| crystal | space group | system | method | remark | result |
|---|---|---|---|---|---|
| smithsonite (CO3Zn) | R-3c | - | r2SCAN | - | hole polaron migration barrier 0.12 eV |
| As3Cd2Ge2P | C2 | (101) surface | r2SCAN | - | ΔE_ads of undissociated CH4 at the r²SCAN level -0.09 eV |
| OsAl intermetallic | Pm-3m | - | r2SCAN | - | bulk modulus K 257 GPa |
| calcium holmium oxide (CaHo2O4) | Fd-3m | - | HSE06 | - | V/N 15.5 Å³ per atom |
| gadolinium gallium oxide (Gd3Ga5O12) | Ia-3d | Br interstitial (Br(i)) | r2SCAN | - | ΔV_rel(Br_i) 30.8 Å^3; change in the cell's net magnetic moment due to a single bromine interstitial 1 Bohr magnetons |
| calcium hafnium oxide (CaHf15O31) | P1 | - | r2SCAN | - | magnetization M 0.00 μ_B/atom |
| Al15Ge16O48V | P312 | - | r2SCAN | the magnetic order is undecided | highest magnetic moment on any atom 1.49 Bohr magnetons; net magnetization 0.02 T; energy advantage of parallel spin alignment over the best alternative arrangement 0.0 meV per magnetic atom |
| In3AlN4 | Pmn21 | - | r2SCAN | - | computed smallest direct band-gap energy Eg,dir 0.97 eV |
| Cd3V2O8 | Cmce | - | r2SCAN | - | magnetization M 0.00 μ_B/atom |
| strontium palladium oxide (Sr2PdO3) | Immm | (001) surface | r2SCAN | - | γ_surf 0.73 J m⁻² |
| LaLuO24P4S2Ta2 | P1 | - | HSE06 | - | ΔEf -2.50 eV atom⁻¹ |
| chalcopyrite BCuS2 | - | - | r2SCAN | - | bulk modulus K 123 GPa |